First-principles data

- AgAlGeS4 (I-4, No. 82), uniaxially strained by +2% along [001], zero transverse strain: vdW-DF-C09 (remark: doubtful) electron effective mass m* 0.91 m₀
- rutile zinc difluoride (P42/mnm, No. 136): SevenNet-0 (machine-learned potential) lowest ω_opt(Γ) (< 0 if imaginary) 65.62 1/cm
- C8H5ClAs4 (P-1): HSE06+D3(BJ) calculated direct band gap 2.131 eV
- AgCu2AsSO3 (Cm, No. 8): DFT (r2SCAN) V/N 14.2 Å³/atom
- AuCd2GaS4 (I-42m): DFT (r2SCAN) electron effective mass m* 0.12 m₀
- Sr2GaTe4 (P21/m, No. 11): DFT (r2SCAN) density ρ 5.241 g/cm³, average nearest-neighbor distance 2.837 Å, lattice constant a 8.033 Å, b-axis lattice constant 6.651 Å, c-axis length 9.365 Å, angle between the a and c axes of the conventional cell 107.0 degrees
- Ti2TaSn (P42/mmc, No. 131), -2% biaxial strain parallel to (001): hybrid DFT (HSE06) V/N 17.6 Å³/atom
- ordered Mg0.5Cd0.5Pt2Ga (Cmmm, No. 65): DFT (r2SCAN) density of states within about 0.2 eV of the Fermi energy 0.235 states/eV per atom
- Ca4Hf3O10 (I4/mmm, No. 139): SevenNet-0 (machine-learned potential) (remark: without LO-TO splitting) highest optical phonon frequency at Γ 795 1/cm
- K2CP2 (C2/m, No. 12): HLE17 calculated direct band gap 2.241 eV
- ZrTiIr (Imma, No. 74), -1% biaxial strain parallel to (001): DFT (r2SCAN) density of states within about 0.2 eV of the Fermi energy 0.713 states/eV per atom, elastic strain energy 3.071 meV/atom, half-trace of the in-plane stress tensor (compression negative) -2.635 GPa
- Pb2GeCl6 (R-3m, No. 166): rVV10 harmonic average of the effective mass of holes over crystal directions 1.810 m₀, polycrystalline shear modulus in the Voigt-Reuss-Hill approximation 8.76 GPa, Young's modulus (Voigt–Reuss–Hill average) 23.03 GPa, second-order elastic constant C11 41.14 GPa, second-order elastic constant C12 16.07 GPa
- Mg3Al2Se6 (R3, No. 146): hybrid DFT (HSE06) E_form -1.21 eV atom⁻¹
- Sr2RuS4 (I4/mmm), at 4 GPa: DFT-PBEsol density of states within about 0.2 eV of the Fermi energy 0.630 states/eV per atom
- Na2HF (P4/mmm, No. 123): r²SCANh calculated bandgap energy 4.91 eV
- A15 Cr3Rh, +1% biaxial strain parallel to (001): HISS density of states within about 0.2 eV of the Fermi energy 0.738 states/eV per atom, elastic strain energy 4.296 meV/atom, half-trace of the in-plane stress tensor (compression negative) 5.592 GPa